Computed values

With r2SCAN+U, we obtain for a chemically disordered alloy of NixMg1−xWO4 (x = 0.75) [No. 13] a cell volume per atom of 11 Å³/atom.